DFT results

We ran DFT-r2SCAN on the Zn3Ga10GeAs14(20-1) surface (space group C2, No. 5) (slab: large) and found that its E_ad of O using r²SCAN is 0.29 eV.

We ran r²SCAN+rVV10 on Lu2SeS2 (space group C2/c, No. 15) and found that its net spin moment is 0.00 μB per atom.

We ran DFT-r2SCAN on CaLaAl2Si2 (space group P-6m2, No. 187) and found that its volume is 22.7 Å³/atom.

When NaInTe2 (space group I4/mcm) is calculated with DFT-HSE06, the net spin moment is 0.00 μB per atom.

When the (010) surface of Hf2N3H2 (space group C2/m) is calculated with r²SCAN+D4, the surface energy γ is 0.97 J/m².

We ran r²SCAN+rVV10 on GdIn11Ge6Te35Se (space group P1) and found that its ΔE_f is -0.21 eV atom⁻¹.

We ran DFT-r2SCAN on the TlAg16Ga7B8O32(101) surface (space group I-4, No. 82) and found that its surface energy γ is 0.52 J/m².

When NaCd2GaTe4 (space group Pmn2_1, No. 31) is calculated with DFT-HSE06, the calculated VBM–CBM gap is 1.84 eV.

When CuBi (space group Pmma) is calculated with r²SCAN+rVV10, the ΔE_f is 0.08 eV atom⁻¹.

When the MgCr2Pd5Pt4(001) surface (space group P4/mmm, No. 123) is calculated with DFT-r2SCAN, the molecular CO2 adsorption energy (DFT, r2SCAN) is -0.81 eV.

When the epsilon-Hf3N2(01-15) surface is calculated with DFT-r2SCAN, the surface energy γ is 1.81 J/m².

When Cs2Cd3OS3 (space group C2, No. 5) is calculated with r²SCANh, the volume is 28.2 Å³/atom.

We ran r²SCAN+rVV10 on PbCdTeO6 (space group P-31c, No. 163) and found that its volume is 13.2 Å³/atom.

When the ZnBeSnSiN4(100) surface (space group Pc, No. 7) is calculated with DFT-r2SCAN, the surface energy γ is 2.01 J/m².

When KLiAu (space group P4/nmm) is calculated with DFT-PBEsol, the rigidity modulus is 7 GPa and the tensile modulus is 18 GPa.

We ran r²SCAN+rVV10 on the AgPt2SeS2(001) surface (space group C2/m, No. 12) and found that its surface energy γ is 0.47 J/m².

We ran B3LYP on Pt7AuO15F (space group P3_1, No. 144) and found that its net spin moment is 0.00 μB per atom.

When K3TaSe4 (space group Ama2, No. 40) is calculated with DFT-HSE06, the calculated minimum direct band gap is 3.20 eV and the calculated band-gap energy (incl. SOC) is 2.98 eV.

When Ca2Y2HfSi3O13 (space group P-1, No. 2) is calculated with DFT-HSE06, the calculated minimum direct band gap is 5.71 eV.

When MnZn15Ge16As24P8 (space group P1) is calculated with DFT-r2SCAN, the volume is 21.9 Å³/atom.

We ran DFT-r2SCAN on MgPdTeO6 (space group P321, No. 150) and found that its electronic dielectric permittivity ε_el (r2SCAN meta-GGA) is 7.01.

When CdB14As4P12 (space group P-42m, No. 111) is calculated with a learned potential, on slabs that it relaxed and DFT didn't, the mean surface energy γ of the equilibrium morphology (slabs relaxed by ML force field, not by DFT) is 1.50 J/m², the area fraction of the dominant facet family in the Wulff shape (MLIP-relaxed slabs, no DFT relaxation) is 46 %, the equilibrium morphology flatness from MLFF-optimised slabs without DFT re-optimisation is 1.91, the elongation of the equilibrium crystal shape from slabs relaxed with a machine-learned potential rather than DFT is 1 and the sphericity of the equilibrium crystal shape from slabs relaxed with a machine-learning potential rather than DFT is 0.85.

We ran r²SCAN+rVV10 on Ta2CSeS (space group P321, No. 150) and found that its E_compound − E_competing phases is 10 meV per atom, its cohesive energy of the solid is 7.03 eV atom⁻¹ and its electronic density of states at the Fermi level N(E_F) is 0.03 per eV per atom.

We ran DD-RSH-CAM with spin-orbit coupling on Ba2AgInTe4 (space group I-42m, No. 121) and found that its calculated VBM–CBM gap is 1.58 eV.

When MoSeS (space group P-6m2) is calculated with the study of doping limits (r²SCAN+rVV10, against HSE06's band edges), the Fermi-level limit for hole doping, measured upward from the top of the valence band is -1.18 eV and the n-type pinning energy below the CBM is -1.33 eV.

When ordered TaTe1.5S0.5 (space group P-3m1, No. 164) is calculated with r²SCAN+rVV10, the bulk elastic modulus is 40 GPa.

We ran HSE06+D3 on LuAlTeS2 (space group P-3m1, No. 164) and found that its calculated minimum direct band gap is 2.90 eV, its calculated band-gap energy (incl. SOC) is 2.53 eV, its mass per unit volume is 5.11 g/cc and its E_compound − E_competing phases is 71 meV per atom.

When Fe2AlV3O12 (space group Cmcm) is calculated with r²SCAN+U, the bulk elastic modulus is 107 GPa.

We ran DFT-r2SCAN on KMn2N2 (space group I4/mmm, No. 139) and found that its ΔE_f is -0.44 eV atom⁻¹.

When Rb2TaNbO6 (space group P4mm, No. 99) is calculated with DFT-r2SCAN, the mass per unit volume is 6.60 g/cc, the E_compound − E_competing phases is 27 meV per atom and the cohesive energy of the solid is 6.06 eV atom⁻¹.

When KScO2 (space group R-3m, No. 166) (ion: Bi3+) is calculated with r²SCAN with spin-orbit coupling, ΔSCF scaled to measurement, the A-band (¹S_0 → ³P_1) absorption energy E_A of trivalent bismuth is 3.35 eV and the Bi³⁺ emission band position is 3.08 eV.

We ran DFT-r2SCAN on Nb4FeGa (space group P4/mcc, No. 124) and found that its ΔE_f is -0.12 eV atom⁻¹.